Calculated properties

Crystal & Space group & Theory & Remark & Result \\
\hline
tetragonal SrRhIrGe2 (strontium rhodium iridium germanide) & I-4m2 & PET-MAD-S 1.6 (machine-learned potential) & - & lowest optical-branch frequency at the BZ center (negative for an imaginary mode) 117.6 cm^-1 \\
monoclinic PtTaBr6 (platinum tantalum bromide) & C2/m & DFT-LDA & doubtful: it includes the strain energy of another functional's geometry & formation energy from the elements -0.9 eV/atom \\
tetragonal LaCu6As2 (lanthanum copper arsenide) & P4/mmm & GGA-PBEsol & - & density of electronic states g(E) within roughly 0.2 eV on either side of the Fermi level 0.364 states/eV per atom \\
monoclinic PbCu2SeS2 & Cc & SOGGA & - & atomic volume 21 Å^3/atom \\